DFT results

Pb₃Te₂Se in No. 44 was studied in r2SCAN+rVV10, where its ΔEf equals -0.53 eV/atom.
Within DFT-PBE, BeB₂O₃F₂ in No. 146 is found to have a net magnetic moment μ of 0.00 μB/atom.
Within DFT (r2SCAN), Ca2Pt in Pnma is found to have a density of 5.86 g/cm³, a formation energy with respect to competing phases of 12 meV atom⁻¹, an E_coh per atom of 4.09 eV/atom and a density of states at the Fermi level of 0.32 per eV per atom.
Within DFT (r2SCAN), Li2PtP in P63/mmc is found to have a cell volume per atom of 14.4 Å³ per atom.
Cs₂Cu₂ZrSe₄ in No. 21 was studied in r2SCAN+rVV10, where its density equals 5.26 g/cm³, its formation energy with respect to competing phases equals 13 meV atom⁻¹ and its E_coh per atom equals 4.13 eV/atom.
Within hybrid DFT (HSE06), Cs₃SbS₄ in No. 161 is found to have a calculated band gap of 3.43 eV.
BaRh₂Zn in No. 166 (compare: structure) was studied in DFT (LDA), where its volume V calculated within the local density approximation (LDA) equals 17.94 Å³ per atom and its E_f (LDA) equals -0.291 eV/atom.
MgMnSi2O6 in P21/c was studied in r2SCAN+U, where its cell volume per atom equals 10.8 Å³ per atom.
Within DFT (r2SCAN), pseudowollastonite-type SrGeO₃ in No. 15 is found to have a density of 4.33 g/cm³, a formation energy with respect to competing phases of -35 meV atom⁻¹ and an E_coh per atom of 5.36 eV/atom. Measurements on SrGeO3 (triclinic, P-1) find a density of 4.47 g/cm³ (direct density measurement).
CsAuS in Cmcm was studied in r2SCAN, on the structure from r2SCAN+rVV10, where its optical relative permittivity at the r²SCAN level equals 4.30.
La2NiNpO6 in P21/c was studied in DFT (r2SCAN), where its largest atomic magnetic moment equals 2.55 μ_B, its magnetisation μ0M equals 0.00 T and its energy of the lowest non-ferromagnetic order relative to the ferromagnetic state equals -2 meV per magnetic atom.
Within DFT-PBE, AlSbO₄ in No. 30 is found to have a ΔEf of -2.00 eV/atom.
Within DFT (r2SCAN), Ba2MgF6 in Fm-3m is found to have a calculated band gap of 7.35 eV.
Within r2SCAN+U, PbFe₂O₄ in No. 146 is found to have a calculated band gap of 3.29 eV.
Na2Pt3S4 in R-3m was studied in hybrid DFT (HSE06), where its ΔEf equals -0.72 eV/atom.
Within G0W0@HSE06, Cs₂MgSn in No. 63 (start: HSE06) is found to have a lowest direct HSE06+G0W0 bandgap of 0.97 eV and a smallest vertical gap relative to the band gap Eg, both from HSE06-based G₀W₀ of 0.00 eV.